Cu2O(100) with 5.6 bridging OH/nm² (model of native copper oxide), reaction HfCl4 → HfCl3* + Cl* at a full inhibitor layer of (dimethylamino)trimethylsilane (bound by SiMe3(NMe2) + H* → SiC3H9* + C2H7N; 2.8 per nm²), 1.43 nm² supercell, gas pressure 10 Pa
functional: transition-state theory on optB88-vdW//r2SCAN+rVV10
remark: not checked against measurements; a product has no bond to the surface, and might desorb; a surface atom is drawn up, over an unknown barrier; with estimated vibrations
log10(k_−1/s⁻¹) for the reverse step at 250 °C: -7.4

amorphous SiO2 with a surface concentration of 1.4 free –OH sites/nm², etch step (*O)3Si(OH) + HF(g) + HF(g) → (*O)3SiF + HF(g) + H2O(g) (HF replacing OH, with a second HF as the proton's relay), four-coordinate Si site, Si-O = 1.62/1.64/1.64/1.66 Å in the initial state, 1.62 Å bond dissociates, 1.45 nm² periodic cell
functional: r2SCAN+rVV10
remark: one patch of a glass that a learned potential made; one site of one small amorphous model; other bonds change too; the surface is metastable, as it has a lower form
E_HOMO − E_vac of the slab (after the step, any gaseous product desorbed): -8.04 eV
vacuum-referenced energy of the slab's lowest unoccupied state after reaction and desorption of any volatile product: -2.21 eV
outward dipole difference per cell, μ_final − μ_initial, between the surfaces after and before the step, with any gaseous product desorbed: -0.01 e Å

Si(001)-(2×1):Cl surface, band of the symmetric Si-Cl stretch of Cl bonded to Si (mixed with the Ge-Si stretch of Si bonded to three Cl and Ge; skeletal bend at Si bonded to three Cl and Ge; one mode per cell) at the reacting site after the step SiCl2(g) + Cl* → SiCl3* (at a surface Ge atom next to Ge), cell covering 2.4 square nanometres
functional: DFT-PBEsol
remark: the product may have lower forms
d_avg of the bonds involved in the stretching mode: 2.041 Å

the gas-phase reaction Sc(mmp)3 → Sc(mmp)2 + mmp, mmp: 1-methoxy-2-methyl-2-propoxo
functional: a collision-limit estimate on ωB97M(2)//PBE0-D3(BJ)
remark: not checked against measurements
upper bound on log10(k∞/s⁻¹) at 200 °C: -39.6
upper bound on log10(k∞/s⁻¹) at 300 °C: -28.9
upper bound on log10(k∞/s⁻¹) at 400 °C: -21.4

C–N bond scission in CN* to give C* + N* on Ru(0001) at a precoverage of 5.9 N nm⁻², 1.02 nm² of surface per periodic cell
functional: rev-vdW-DF2
remark: this method missed its lab check on clean surfaces' barriers
activation energy from the adsorbed reactant: 2.28 eV
reverse activation barrier from the separately adsorbed products: 1.77 eV
difference in gas-referenced transition-state energy between the covered and clean surfaces (covered − clean): 1.57 eV

one Cu atom on the otherwise adsorbate-free, distorted (100) surface of cubic TaN
functional: rev-vdW-DF2
remark: a soft, vacancy-free slab, unlike the real crystal
adatom–Ta bond length (shortest) at the most stable site: 2.69 Å
height h at the preferred adsorption site, above the top atom of the clean surface: 1.86 Å
Bader charge at the preferred adsorption site: -0.28 e
abs(ms) of the adatom from Hirshfeld partitioning, lowest-energy adsorption site: 0.00 Bohr magnetons

HfZrO4 (hafnium zirconium oxide) (P2_1, #4), P at an interstitial site (P_i), ordered alloy, chemical potentials referenced to the elemental phases
functional: rev-vdW-DF2 with HSE06 band edges
remark: a lower state may be missing; not checked against measurements
energy of defect formation with the Fermi level at the gap centre: 4.49 eV
lowest-formation-energy charge state at midgap: 3 e

perovskite-phase BaTiO3 with Zr occupying 2 of the Ti sites in 8 formula units, a single stress-free quasirandom cell with Cm symmetry, pseudocubic lattice constants a ≤ b ≤ c
functional: r2SCAN+rVV10
remark: not checked against measurements; the cell is polar, so this may be a frozen ferroelectric's response; includes local shifts around the defects
P_ion (formal charges): 21.4 μC/cm²

H-terminated Si0.5Ge0.5(100)-(2×1) (one H per dimer atom), recoil ejection of SiH from the surface, kick 25° from the outward normal at a random open azimuth to the group SiH as a whole, which has 3 Si-Ge bonds to the surface and whose Si lies 1.47 Å below the highest atom, 1.22 nm² cell at 0 K, one trajectory after a recoil of 8.095 eV
functional: r2SCAN molecular dynamics
rise in potential energy 8.74 fs into the simulation: 1.28 eV
rise in potential energy 16.92 fs into the simulation: 3.26 eV
rise in potential energy 29.1 fs into the simulation: 5.24 eV
rise in potential energy 45.59 fs into the simulation: 5.70 eV
rise in potential energy 68.07 fs into the simulation: 6.12 eV
rise in potential energy 100.56 fs into the simulation: 6.70 eV

tetragonal GeO2, N-vacancy pair (N_O–V_O), charge -1, atom: Ge with 1 N at 1.80 Å and 4 O at 1.82 to 1.90 Å, 1.8 Å from the defect
functional: PBEsol ΔSCF on r2SCAN geometries
remark: such values missed their lab check
Ge 2p binding energy shift with respect to the pristine bulk: -0.70 eV

c-In2O3, Ge interstitial migration, path: the lowest for long-range travel, charge +4
functional: DFT-r2SCAN
remark: depends on the cell's size; not checked against measurements
activation barrier for hopping: 1.22 eV

wurtzite GaN with Be on 18.8% of the cation sites and compensating vacancies on 6.25% of the N sites, stress-free, one quasi-random Ga39Be9N45 cell, uniform polarization reversal through the layered hexagonal structure
functional: r2SCAN+rVV10
remark: not checked against measurements
ferroelectric switching barrier: 406.8 meV per formula unit
relative energy of the reversed state (initial state = 0, dopants not redistributed): 27.2 meV per formula unit
half the switched polarization along c: 125.6 μC/cm²